We ran r²SCAN+D3(BJ)-ATM on a (0 0 1)-oriented surface of LiBeN (P21/c) (film thickness 7.1 Å) and found that its ionisation energy is 5.00 eV.